With RPBE, we obtain for the (100) surface of CaHoTl2 (space group P4/mmm) an adsorption energy of N by RPBE of -1.17 eV.